{"compound": "CsPbF3 (cesium lead trifluoride)", "space_group": "P1, no. 1", "method": "r2SCAN+rVV10", "net spin moment [Bohr magnetons per atom]": 0.00}
{"compound": "Hg3TaOF5", "space_group": "P1", "method": "r2SCAN+D4", "net spin moment [Bohr magnetons per atom]": 0.00}
{"compound": "BaCr2O7 (barium dichromate)", "space_group": "C2/c, no. 15", "method": "r²SCAN", "net spin moment [Bohr magnetons per atom]": 0.00}
{"compound": "ZnPdLu", "space_group": "Pnma, no. 62", "method": "r2SCAN+rVV10", "net spin moment [Bohr magnetons per atom]": 0.00}
{"compound": "AgAcBaO3", "space_group": "R3m, no. 160", "method": "r²SCAN", "net spin moment [Bohr magnetons per atom]": 0.00}
{"compound": "Li7AuN2", "space_group": "Cmmm", "method": "r²SCAN", "net spin moment [Bohr magnetons per atom]": 0.00}
{"compound": "SiSeS", "space_group": "Pna21", "method": "r2SCAN+rVV10", "net spin moment [Bohr magnetons per atom]": 0.00}
{"compound": "Pd2CaSrH2", "space_group": "P4mm, no. 99", "method": "r²SCAN", "net spin moment [Bohr magnetons per atom]": 0.00}
{"compound": "YBaIO6", "space_group": "P312, no. 149", "method": "r²SCAN", "net spin moment [Bohr magnetons per atom]": 0.00}
{"compound": "Rh2UO6", "space_group": "P42/mnm", "method": "r²SCAN", "net spin moment [Bohr magnetons per atom]": 0.00}
{"compound": "HfCaRb2O4", "space_group": "P2/c, no. 13", "method": "r²SCAN", "net spin moment [Bohr magnetons per atom]": 0.00}
{"compound": "TiLi2K2Se4", "space_group": "Ibam, no. 72", "method": "r²SCAN", "net spin moment [Bohr magnetons per atom]": 0.00}
{"compound": "Y2GeSi2", "space_group": "Immm, no. 71", "method": "r²SCAN", "net spin moment [Bohr magnetons per atom]": 0.00}
{"compound": "Pb2FeZr6", "space_group": "P-62m, no. 189", "method": "r²SCAN", "net spin moment [Bohr magnetons per atom]": 0.00}
{"compound": "Sn2In2Sr", "space_group": "C2/m, no. 12", "method": "r²SCAN", "net spin moment [Bohr magnetons per atom]": 0.00}
{"compound": "InTlI2", "space_group": "Amm2, no. 38", "method": "HSE06+D3", "net spin moment [Bohr magnetons per atom]": 0.00}
{"compound": "RhLiH2", "space_group": "R-3m, no. 166", "method": "r²SCAN", "net spin moment [Bohr magnetons per atom]": 0.00}
{"compound": "PtCs4H4", "space_group": "I4/mmm, no. 139", "method": "r2SCAN+rVV10", "net spin moment [Bohr magnetons per atom]": 0.00}
{"compound": "Sr3Ge2N2", "space_group": "P21/m, no. 11", "method": "r2SCAN+rVV10", "net spin moment [Bohr magnetons per atom]": 0.00}
{"compound": "Ti2GaH", "space_group": "I4/mcm", "method": "r2SCAN+rVV10", "net spin moment [Bohr magnetons per atom]": 0.00}
{"compound": "Mg4LiSb3", "space_group": "P-31m, no. 162", "method": "r2SCAN+rVV10", "net spin moment [Bohr magnetons per atom]": 0.00}
{"compound": "Li2PrBr3", "space_group": "R3m", "method": "r²SCAN", "remark": "4f moments left out", "net spin moment [Bohr magnetons per atom]": 0.00}
{"compound": "CdPt2Li", "space_group": "P4/mmm, no. 123", "method": "r²SCAN", "net spin moment [Bohr magnetons per atom]": 0.00}
{"compound": "SnHfO3", "space_group": "R-3, no. 148", "method": "r2SCAN+rVV10", "net spin moment [Bohr magnetons per atom]": 0.00}